Calculated properties

reduced-density amorphous InGaZnO₄ (ρ = 5.53 g cm⁻³), O atom (bonded to 3 In; 3.61 Å from the defect) at interstitial H (charge -1; as a hydroxyl; nearest metals Ga at 2.4 Å, In at 2.6 Å, In at 2.8 Å, Ga at 2.8 Å and In at 2.8 Å)
functional: LAK on r2SCAN geometries
remark: such values missed their lab check; a learned potential made the glass; the structure isn't a minimum in HSE06; metals trap two of the electrons, and in HSE06 such forms are almost never as stable as charge +1; includes a lasting rearrangement of the glass
nuclear quadrupole coupling constant C_Q of ¹⁷O: 3.18 MHz